DFT results

- LaOCl(001) [P4/nmm] deposited on GaAs(100) [F-43m]: r2SCAN+rVV10 W_sep 0.490 J/m², shortest nearest-neighbor distance across the interface 2.82 Å, interface dipole potential -0.114 eV
- CoGa3(100) [P42/mnm] deposited on InP(110) [F-43m]: r2SCAN+rVV10 (remark: this method failed a lab check: work of separation) W_sep 1.42 J/m²
- Sr-terminated orthorhombic perovskite-structured SrHfO3(101) with an Ag(111) overlayer: r2SCAN+rVV10 (remark: this method failed a lab check: a work of adhesion's change between two substrates) W_sep 0.720 J/m², W_adh (upper limit 2 × metal surface energy) 0.720 J/m², contact angle (CA) 115 deg
- BaO2(001) [I4/mmm] deposited on CuInS2(110) [I-42d]: r2SCAN+rVV10 W_sep 0.516 J/m², shortest nearest-neighbor distance across the interface 2.22 Å, interface dipole potential -1.45 eV